Computed values

1. amorphous InGaZnO_x (In/Ga/Zn molar ratio 5/1/3), Zn atom (bonded to 4 O at 1.90 to 2.47 Å), defect-free, melt-quenched sample 2: r2SCAN with semicore states (remark: such values missed their lab check; a learned potential made the glass) quadrupole coupling C_Q of ⁶⁷Zn 42.1 MHz
2. the gas-phase ligand exchange SiH(CH3)3 + AlH3 → SiH2(CH3)2 + AlH2(CH3): r2SCAN-D4//ωB97X-D3(BJ) (remark: not checked against measurements) reaction enthalpy at 298 K -1.2 kJ/mol
3. gaseous La(SMe)3, name: tris(methanethiolato)lanthanum: ωB97M-V without VV10//ωB97X-D3(BJ) dipole moment 0.04 D
4. Cu₂O(100) model of Cu native oxide with 5.6 bridging OH nm⁻² compared with amorphous SiO₂ with 4.1 OH nm⁻², initial uptake of (1,3-cyclohexadiene)(p-cymene)ruthenium with no inhibitor, at 10 Pa precursor: transition-state theory on r2SCAN+rVV10 (no better than guessing on published processes) (remark: this method missed its lab check on sticking probabilities; first steps on ideal surfaces, not a film's selectivity; one patch of a glass that a learned potential made; the limits are for a further step that takes 1 s or no time; the slab has a lower form; this approach missed its lab check on selectivity; uptake on SiO2 may be too low; uptake on oxidised Cu may be too low) lower limit of log10 of the uptake rate on oxidised Cu over that on SiO2 (150 °C) -12.6, lower limit of log10 of the uptake rate on oxidised Cu over that on SiO2 (250 °C) -12.8, lower limit of log10 of the uptake rate on oxidised Cu over that on SiO2 (350 °C) -12.9, upper limit of log10 of the uptake rate on oxidised Cu over that on SiO2 (150 °C) 7.1, upper limit of log10 of the uptake rate on oxidised Cu over that on SiO2 (250 °C) 1.8, upper limit of log10 of the uptake rate on oxidised Cu over that on SiO2 (350 °C) 3.7
5. BF3 adsorbed on a free monolayer of MoS2, with one top S in 16 missing, coverage 0.72 per nm², intact: ωB97M-V//r2SCAN+rVV10 (remark: not checked against measurements) adsorption energy (negative if bound) -0.26 eV
6. gaseous c-C4H2F4, name: 3,3,4,4-tetrafluorocyclobutene: binary-encounter-Bethe (BEB) theory on Hartree-Fock orbitals with an ωB97M-V threshold peak total electron-impact ionization cross section 10.0 Å²
7. amorphous InGaZnO_x (In/Ga/Zn molar ratio 2/1/2), Ga atom (bonded to 4 O; 3.39 Å from the defect) at an O vacancy holding one H (charge -1; as H on metal; the missing O was bonded to 3 In and 1 Ga; nearest metals Ga at 1.6 Å, In at 2.2 Å, In at 2.4 Å, In at 2.5 Å and Ga at 3.4 Å): r²SCAN (remark: such values missed their lab check; a learned potential made the glass; the structure isn't a minimum in HSE06; it may ionize in a larger cell; metals trap two of the electrons, and in HSE06 such forms are almost never as stable as charge +1; the sign means little, as η is near 1) quadrupole coupling C_Q of ⁷¹Ga -16.8 MHz, field-gradient asymmetry η 0.99
8. gas-phase dissociative ionization e⁻ + La(OMe) → La + OCH3⁺ (rearranged) + 2 e⁻: r2SCAN-D4//ωB97X-D3(BJ) (remark: not checked against measurements; an atom's spin-orbit lowering may be too small) thermochemical threshold energy at 0 K 12.10 eV
9. a-Si₃N₄ with 4.3 NH₂/nm² and 4.3 NH/nm², reaction N-H* + GeCl4 → N-GeCl3* + HCl, in-plane cell area 1.16 nm²: r2SCAN+rVV10 (remark: its edge-sharing tetrahedra may be unusually reactive; one patch of a glass that a learned potential made; the slab has a lower form) length of the new Ge-N bond in the product 1.78 Å
10. TiAl (P4/mmm), O migration by the interstitial mechanism, at the highest saddle for diffusion within the (001) plane, O next to 4 Al and 2 Ti: r²SCAN (remark: run without spin, though r2SCAN would give the crystal moments; rough, from a coarse k-mesh) relaxation volume 5.2 Å³
11. bare TiN(100) versus amorphous SiO2 with 4.1 OH per nm², initial uptake of bis(tert-butylimido)bis(dimethylamido)molybdenum after the inhibitor acetylacetone (enol) (100 Pa; a full layer wherever it stays), precursor at 10 Pa: transition-state theory on r2SCAN+rVV10 (no better than guessing on published processes) (remark: this method missed its lab check on sticking probabilities; first steps on ideal surfaces, not a film's selectivity; one patch of a glass that a learned potential made; the slab has a lower form; this approach missed its lab check on selectivity; uptake on SiO2 may be too high; uptake on TiN(100) may be too low) log10 of the uptake rate on TiN(100) over that on SiO2 (150 °C) -50.5, log10 of the uptake rate on TiN(100) over that on SiO2 (250 °C) -43.0, log10 of the uptake rate on TiN(100) over that on SiO2 (350 °C) -37.9
12. gas-phase dissociative ionization e⁻ + SiBr(NMe2)2 → SiBr(NMe2)⁺ + NMe2 + 2 e⁻: r2SCAN-D4//ωB97X-D3(BJ) (remark: not checked against measurements) thermochemical threshold energy at 0 K 10.18 eV